HSE06 gives a niobium dopant on a silicon site in 4H-SiC (4H polytype, charge 0, spin 1/2, on the quasi-cubic site of Si, about C1 symmetry, nucleus: Si with 4 C at 1.86 to 1.91 Å, 3.03 Å from the atom with the most spin) (remark: not fully relaxed; the isotropic part lacks core polarization) an isotropic ²⁹Si hyperfine coupling a of -58.3 MHz and an axial ²⁹Si hyperfine coupling b (A∥ = a + 2b) of -1.75 MHz.